First-principles data

Al2Si2O7 (C2/m), (010) surface, 12.2 Å film; WC; ionization energy 7.41 eV
LuCoO3 perovskite(100) surface, film 10.8 angstroms in thickness; TM; ionization energy 5.16 eV
SrAgP(11-20) surface (P63/mmc), film 8.7 angstroms in thickness; hybrid DFT (HSE06); ionization energy 3.78 eV
AgZnAsO4(100) surface (I-4), film 12.4 angstroms in thickness; DFT-LDA; ionization energy 6.94 eV
C3NH5Br (P-1), 2D sheet, 2L; rVV10; ionization energy 6.79 eV
BeGeSb2(110) surface (I-42d), film 4.1 angstroms in thickness; HISS; ionization energy 5.52 eV
K2AuAgO4 (Amm2), (010) surface, 10.7 Å film; DFT-LDA; ionization energy 4.05 eV
Hg5SeTe4(010) surface (Cm), film 4.6 angstroms in thickness; DFT (PBEsol); ionization energy 5.05 eV
CsAuSe3(001) surface (C2/c), film 10.6 angstroms in thickness; hybrid DFT (HSE06); ionization energy 5.48 eV
HfSeTe (P-3m1), 2D sheet, 1 monolayer; r2SCAN+rVV10; ionization energy 4.97 eV
Na4UO5(001) surface (I4/m), film 4.6 angstroms in thickness; r2SCAN+rVV10; ionization energy 4.54 eV
NaCuC2(110) surface (P4/mmm), film 13.1 angstroms in thickness; DFT (PBEsol); ionization energy 5.17 eV